Calculated properties

CuPd3Ca4 (Pmm2, no. 25) by r²SCAN => bulk modulus 50 GPa
GaZnAu2Sr (I-4m2, no. 119) by r²SCAN => bulk modulus 74 GPa